DFT results

With LDA, we obtain for B2Se3 [P3121] a formation energy of 0.09 eV per atom.